DFT results

We ran HSE on In3AsS3 in Cm and found that its computed smallest direct band-gap energy Eg,dir is 1.76 eV and its computed band gap with SOC is 1.71 eV.